First-principles data

r²SCAN+rVV10 run on orthorhombic BiInRbCs2As (Ima2) finished: density = 4.93 g/cm³, energy above competing phases = 13 meV/atom, cohesive energy = 2.35 eV/atom